Simulation summary

formula, theory, remark, result
Ta(NH)I3* → TaNI3* + H* on the N-terminated ε-TaN(10-11) surface, rev-vdW-DF2, a reactant or product has no intact minimum; further bonds break past the saddle, "length of the breaking N-H bond in the transition state 1.29 Å; imaginary frequency of the transition state (magnitude, rigid slab) 1202 cm-1; net Bader charge of the adsorbate at the transition state -0.55 e"
dissociation of adsorbed Ti(NH3)Br into adsorbed Ti(NH2)Br and H on the N/Ti-terminated TiN(100) surface, rev-vdW-DF2, -, "length of the breaking N-H bond in the transition state 1.34 Å; imaginary frequency of the transition state (magnitude, rigid slab) 1369 cm-1; net Bader charge of the adsorbate at the transition state 0.25 e; ZPE difference between transition state and initial state -0.13 eV"